Calculated properties

| Compound | Symmetry | System | Theory | Remark | Result |
|---|---|---|---|---|---|
| Ga4AsSb3 | P-4m2 | neutral As interstitial, 32-atom cell | HSE06 | - | calculated HOMO-LUMO energy gap ΔEHL 0.000 eV |
| Mo2W3S10 | Cm | - | N12 | doubtful: it includes the strain energy of another functional's geometry | formation energy per atom -0.85 eV per atom |
| NiAu4Zn3 | P4/mmm | (110) surface, 11.1 Å film | AM05 | - | calculated E_gap 0.00 eV |
| SrPt2GaGe | P4/nmm | (100) surface, 6.5 Å film | r²SCAN | - | workfunction 3.66 eV |
| Zn2Cd4S5Se | P3m1 | Au_Cd center (site 1 of 4), substituted fraction x = 1/12 | r²SCAN | doubtful: the moment doesn't fit the electron count, so bands are partly filled on this k-mesh | net spin magnetic moment per cell 0.556 μB; largest on-site spin moment 0.120 μB |
| Zr2Hf | P6/mmm | neutral Hf_i center, Zr-rich case, periodic cell with 36 atoms | N12 | doubtful: it includes the strain energy of another functional's geometry | formation energy E_f 4.52 eV |
| LaSc2Ni | P4/mmm | Co substituting for Ni, 1 in 8 | PBEsol | - | N(E) within ~0.4 eV of EF 1.126 states/eV per atom |
| zinc metasilicate (ZnSiO3) | Pnma | In_Si center, 25% In substitution | LDA | doubtful: the moment doesn't fit the electron count, so bands are partly filled on this k-mesh | calculated largest eigenvalue gap in the neighborhood of the Fermi level 2.463 eV; calculated HOMO-LUMO energy gap ΔEHL 0.000 eV |
| PtCs2Cl2Br2 | Pmm2 | - | PET-OMat-S (machine-learned potential) | - | formation energy per atom -1.43 eV per atom |
| Au7AgIn6Sn2 | Pmm2 | neutral Au-on-In antisite (site 4 of 4), 32-atom cell | HSE06 | - | N(E) within ~0.4 eV of EF 0.292 states/eV per atom |
| Cu2Y3 | Cmmm | - | optB88-vdW | doubtful: it includes the strain energy of another functional's geometry | formation energy per atom -0.19 eV per atom |
| FeRbS2 (0 0 1) | C2/c | 7.2 Å thin film | PBEsol | - | E_vac − E_VBM 4.41 eV |
| Fe8Co2Si | C2/m | (100) surface, 20.6 Å film | HISS | doubtful: it includes the strain energy of another functional's geometry | surface energy γ 2.22 J/m^2 |
| Sn3GaPd2Sc6 | I4mm | - | r2SCAN+D3(BJ) | - | volume 20.1 Å^3/atom |
| IrLa2Ge3 | P6/mmm | Ba_La center (next to 12 Ge), substituted fraction x = 1/8 | r²SCAN | - | lattice parameter a 8.584 Å; c 4.413 Å; mean distance between the dopant and its 12 nearest neighbours 3.390 Å; change in average atomic volume 2.216 % |
| SnCdCl6 | R-3 | - | SCAN+rVV10 | - | calculated largest eigenvalue gap in the neighborhood of the Fermi level 2.432 eV; calculated HOMO-LUMO energy gap ΔEHL 2.432 eV |
| AlGaPd2Mg4 (11-20) | P-6m2 | 8.8 Å thin film | PBEsol | - | surface energy γ 1.20 J/m^2 |
| In2SeS | - | 2D form | PBE0@PBE | - | conduction band minimum below the vacuum level 3.88 eV |
| HfZrTa2Se8 | Cm | Nb substituting for Ta (site 2 of 2), 1 in 4 | HSE06 | - | N(E) within ~0.4 eV of EF 0.329 states/eV per atom |
| GaZnIr | P-62m | - | PBEsol | - | N(E) within ~0.2 eV of EF 0.365 states/eV per atom; GH 50.63 GPa; modulus of elasticity (Hill average) 138.5 GPa; elastic stiffness constant C11 265.5 GPa; elastic stiffness constant C12 184.4 GPa; elastic stiffness constant C13 115.1 GPa |
| Nb2WSi6 | C222 | neutral Nb-on-W antisite, 36-atom cell, from the pure elements | r2SCAN+SOC | doubtful: it includes the strain energy of another functional's geometry | formation energy E_f -0.92 eV |
| Ca3V2O8 | C2/m | Te substituting for Ca (site 2 of 2), 1 in 12 | DSH | doubtful: differences from other cells or methods may come from unequal k-meshes, smearings or other settings | largest on-site spin moment 0.406 μB |
| WK3S4 | I-43m | neutral V_K center, calculated in a cell of 32 atoms | PBEsol | - | N(E) within ~0.4 eV of EF 0.498 states/eV per atom |
| plumbous oxide (PbO) | Pnma | 2D form, 1 ML | r2SCAN+rVV10 | - | cleavage energy 0.35 J/m^2 |